rev-vdW-DF2 predicts that the reaction CH2C* → CH2* + C* on Rh(100) (remark: this method missed its lab check; further bonds break past the saddle) has an activation barrier from the adsorbed reactant of 1.11 eV.

rev-vdW-DF2 predicts that the reaction CH3CH(CH3)OH* → CH3CH(CH2)OH* + H* on Ru(0001) precovered with 2.9 tmm per nm² (1.02 nm² cell, tmm: trimethylenemethane) (remark: this method missed its lab check on clean surfaces' barriers) has an activation barrier from the adsorbed reactant of 1.26 eV and an energy of the transition state relative to the gas-phase reactant of 0.92 eV.

rev-vdW-DF2 predicts that the reaction Co(Me-amd)2* → Co(CH3NC(CH2)NCH3)(Me-amd)* + H* on Si-terminated CoSi2(111) precovered with 2.0 Me-amd per nm² (1.49 nm² cell, Me-amd: N,N'-dimethylacetamidinate) (remark: this method missed its lab check on clean surfaces' barriers; the layer rearranges into a higher form than its reference, and a lower one may exist) has an activation barrier from the adsorbed reactant of 0.61 eV, an energy of the transition state relative to the gas-phase reactant of -1.84 eV and an energy of the transition state less that on the clean surface, both relative to the gas of 1.58 eV.

rev-vdW-DF2 predicts that the elementary step CH₃CH₂OH* → CH₃CHOH* + H* on CO-covered Ir(111) with 7.8 preadsorbed CO per nm² (periodic surface cell of 1.03 square nanometres) (remark: this method missed its lab check on clean surfaces' barriers; the layer rearranges into a higher form than its reference, and a lower one may exist) has an activation barrier from the adsorbed reactant of 1.08 eV, a reverse activation barrier from the separately adsorbed products of 0.91 eV, an energy of the transition state relative to the gas-phase reactant of 0.53 eV and an energy of the transition state less that on the clean surface, both relative to the gas of 0.65 eV.

rev-vdW-DF2 gives the dissociation of adsorbed MoO₂I into adsorbed MoOI and O on Mo(111) (remark: this method missed its lab check; a pose with a barely broken bond is lower) an activation barrier from the adsorbed reactant of 0.66 eV.